DFT results

* Ge2SbPTe6 [Pm, monoclinic]: LDA (remark: doubtful: it includes the strain energy of another functional's geometry) enthalpy of mixing ΔH_mix from the P21/m end members GeSbTe3 and GePTe3 9.665 meV/atom